Calculations on SrCdGeSe4 in Ama2 with r2SCAN meta-GGA yield a hole mass (harmonic mean over directions) of 0.706 m_e.
Calculations on C3H6NSb in C2/c, #15 (under 3 GPa pressure) with rVV10 (remark: without LO-TO splitting) yield a top optical phonon of 3120 cm⁻¹.